Simulation summary

At the ωB97M-V//ωB97X-D3(BJ) level, the gas-phase fragmentation reaction [MoBr2(CO)4]⁺ → [CO]⁺ + MoBr2(CO)3 (remark: not checked against measurements; a ground state's spin is unsure) shows a dissociation energy at 0 K of 7.40 eV.
At the DFT-PBEsol level, the band of the Si-O stretch of OH bonded to Hf and Si (mixed with the motion of the slab's own bonds; one mode per cell) at the reacting site after the step O-H* + HfBr4 → O-HfBr3* + HBr on Q³ α-cristobalite SiO2(101) surface (4.9 SiOH nm⁻²) (1.6 nm² surface cell) (remark: not checked against measurements; the product may have lower forms; less sure, as it couples to atoms that were held; rough, from few k-points) shows an infrared intensity (per cell, summed over both in-plane directions) of 440 km/mol.
At the CCSD(T)//ωB97X-D3(BJ) level, gas-phase CrOCl3 fragmenting into CrOCl2 and atomic chlorine (remark: not checked against measurements; some of this molecule's thresholds have a large triples correction) shows a bond dissociation energy at 0 K of 2.35 eV.
According to transition-state theory on ωB97M-V//r2SCAN+rVV10, the reaction N-H* + Ru(dmpd)2 → N-Ru(dmpd)* + Hdmpd (Ru(dmpd)2 = bis(2,4-dimethylpentadienyl)ruthenium) on a-Si3N4 with 4.3 NH2/nm² and 4.3 NH/nm² (10 Pa gas pressure, 1.16 nm² cell) (remark: not checked against measurements; its edge-sharing tetrahedra may be unusually reactive; one patch of a glass that a learned potential made; the slab has a lower form) has a Arrhenius activation energy of desorption of the gaseous product (250 °C) of 1.16 eV and a log10 of the rate constant of desorption of the gaseous product in s⁻¹ (250 °C) of 9.1.